A Hf atom (in C9H23HfN3; bonded to 3 N, and to 2 O of the surface) of the adsorbed product of the step O-Hf(NEtMe)3* + O → O-Hf(NEtMe)2(NMeCHMe)* + OH (earlier: Hf(NEtMe)4 binds at O-H and loses NEtMe as HNEtMe) on hydroxylated (-111) surface of monoclinic HfO2 with 2.3 terminal and 2.3 bridging OH groups per nm² (areal coverage of 0.76 per square nanometer) was studied in PBEsol ΔSCF on r2SCAN+rVV10 geometries (remark: its lab check passed, but had no case like this; its calibration, in a metal, may not carry over; the product may have lower forms; less sure for a transition metal in a compound), where its Hf 4f7/2 binding energy (referenced to the vacuum level of the adsorbate-free surface, calibrated to one measured line) equals 20.04 eV.